MoP$_{2}$ (molybdenum phosphide) [Pa-3] was studied in WC (remark: doubtful: it includes the strain energy of another functional's geometry), where its energy relative to the Cmc21 phase equals 891.8 meV/atom. Within PET-OMAD-S+D3(BJ) (machine-learned potential), HBr [I4mm] is found to have an energy relative to the Cmc21 phase of 69.45 meV/atom. Within DFT-LDA, SiSe [P6$_{3}$mc] is found to have an energy relative to the Cmc21 phase of 466.3 meV/atom. Within r²SCAN+D3(BJ), SiP [C2/m] is found to have an energy relative to the Cmc21 phase of -0.390 meV/atom.